First-principles data

[ωB97X-D3(BJ)] gas-phase HI activation by RhH(CO)₃ through oxidative addition to yield RhH₂I(CO)₃ (remark: the path may end in a higher isomer of the product): I–H distance in the product (broken bond) = 4.26 Å, MBO of the broken I–H bond in the product = 0.07, Rh-I distance in the product (new bond) = 2.70 Å, Mayer bond order (MBO) of the newly formed Rh–I bond in the product = 0.86, Rh-H distance in the product (new bond) = 1.57 Å, Mayer bond order (MBO) of the newly formed Rh–H bond in the product = 0.85
[ωB97X-D3(BJ)] gas-phase oxidative addition Rh(acac)(cod) + HI → RhH(acac)(cod)I, acac: acetylacetonate, cod: 1,5-cyclooctadiene: I–H distance in the product (broken bond) = 2.79 Å, MBO of the broken I–H bond in the product = 0.03, Rh-I distance in the product (new bond) = 2.61 Å, Mayer bond order (MBO) of the newly formed Rh–I bond in the product = 0.91, Rh-H distance in the product (new bond) = 1.52 Å, Mayer bond order (MBO) of the newly formed Rh–H bond in the product = 0.84
[ωB97X-D3(BJ)] gas-phase oxidative addition MoCp(CO)(NO) + HI → MoHCpI(CO)(NO): r(I-H) for the reacting bond of reactant 2 = 1.61 Å, second-reactant Mayer bond order for the I–H bond that undergoes reaction = 0.99, Hirshfeld atomic charge q(I) in the second reactant = -0.06 e
[ωB97X-D3(BJ)] oxidative addition (OA) saddle point of the gas-phase reaction Pt(CH₂CHCH₂)₂ + HI → PtH(CH₂CHCH₂)₂I, on the singlet surface: interatomic distance R(I-H) of the cleaving bond = 1.98 Å, bond order (Mayer) of the I–H bond undergoing cleavage = 0.44, forming Pt–I bond length = 2.84 Å, BO_Mayer(Pt–I) of the forming bond = 0.43, forming Pt–H bond length = 1.64 Å, BO_Mayer(Pt–H) of the forming bond = 0.49
[ωB97X-D3(BJ)] reactant complex of the gas-phase oxidative addition Ru(PhEt) + HI → RuH(PhEt)I, triplet; PhEt: ethylbenzene: I-H internuclear distance for the bond broken in going from reactants to products = 1.62 Å, I–H Mayer BO (bond cleaved in the reaction) = 0.93, Ru-I internuclear distance for the bond formed in going from reactants to products = 2.62 Å, Mayer bond order of the Ru–I bond formed in the reaction = 0.58, Ru-H internuclear distance for the bond formed in going from reactants to products = 3.52 Å, Mayer bond order of the Ru–H bond formed in the reaction = 0.03
[ωB97X-D3(BJ)] gas-phase HI activation by RhCl₃ through oxidative addition to yield RhHCl₃I: r(I-H) for the reacting bond of reactant 2 = 1.61 Å, second-reactant Mayer bond order for the I–H bond that undergoes reaction = 0.99, Hirshfeld atomic charge q(I) in the second reactant = -0.06 e
[ωB97X-D3(BJ)] reactant complex (RC) of the oxidative addition Ru(CO)₃(g) + HI(g) → RuHI(CO)₃(g), spin singlet: I-H internuclear distance for the bond broken in going from reactants to products = 1.62 Å, I–H Mayer BO (bond cleaved in the reaction) = 0.95, Ru-I internuclear distance for the bond formed in going from reactants to products = 2.64 Å, Mayer bond order of the Ru–I bond formed in the reaction = 0.48, Ru-H internuclear distance for the bond formed in going from reactants to products = 3.43 Å, Mayer bond order of the Ru–H bond formed in the reaction = 0.00
[ωB97X-D3(BJ)] reactant complex of the gas-phase oxidative addition Ir(acac) + HI → IrH(acac)I, singlet; acac: acetylacetonate: I-H internuclear distance for the bond broken in going from reactants to products = 1.63 Å, I–H Mayer BO (bond cleaved in the reaction) = 0.92, Ir-I internuclear distance for the bond formed in going from reactants to products = 2.52 Å, Mayer bond order of the Ir–I bond formed in the reaction = 0.80, Ir-H internuclear distance for the bond formed in going from reactants to products = 3.35 Å, Mayer bond order of the Ir–H bond formed in the reaction = 0.04
[ωB97X-D3(BJ)] gas-phase oxidative addition IrCp(CO) + HI → IrHCpI(CO): I–H distance in the product (broken bond) = 2.88 Å, MBO of the broken I–H bond in the product = 0.03, Ir-I distance in the product (new bond) = 2.62 Å, Mayer bond order (MBO) of the newly formed Ir–I bond in the product = 0.79, Ir-H distance in the product (new bond) = 1.58 Å, Mayer bond order (MBO) of the newly formed Ir–H bond in the product = 0.86
[ωB97X-D3(BJ)] transition state of the gas-phase oxidative addition Ru(PhEt) + HI → RuH(PhEt)I, triplet path; PhEt: ethylbenzene: interatomic distance R(I-H) of the cleaving bond = 1.63 Å, bond order (Mayer) of the I–H bond undergoing cleavage = 0.90, forming Ru–I bond length = 2.67 Å, BO_Mayer(Ru–I) of the forming bond = 0.51, forming Ru–H bond length = 2.61 Å, BO_Mayer(Ru–H) of the forming bond = 0.08